First-principles data

* Co_2 supported on Si(100)(2×1)-Cl, two Cl per dimer (one on each dimer atom), energetically lowest form found, including reactive binding to the surface: r2SCAN+rVV10 (remark: this method missed its lab check; an atom lies within the surface; the lowest form lies wholly beneath the top layer; it reacts with the surface, and a lower structure may well be missing) energy released per atom when isolated adatoms aggregate into the cluster (positive if exothermic) 0.30 eV, per-atom atomisation energy of the adsorbed cluster into gas-phase atoms, leaving the clean slab 3.78 eV